Computed values

At the r2SCAN meta-GGA level, monoclinic Ir3Co3Nb2 [Pm] shows a mean atomic volume of 13.7 Å³ per atom.